rock salt stannous telluride (space group #225) by DFT (PBE) => longitudinal sound velocity vl (polycrystalline) 3.534 km s⁻¹, shear sound speed (polycrystalline) 2.112 km s⁻¹, Debye temperature derived from elastic moduli 217.7 K; vs experimental value: longitudinal speed of sound 3005 m/s, or 3.005 km/s, transverse speed of sound 1750 m/s (ultrasonic pulse echo), Debye temperature 140 K (cubic)
cubic As₄Ge₃ (space group #215) by DFT (PBEsol) => longitudinal sound velocity vl (polycrystalline) 4.317 km s⁻¹, shear sound speed (polycrystalline) 2.447 km s⁻¹, Debye temperature derived from elastic moduli 283.6 K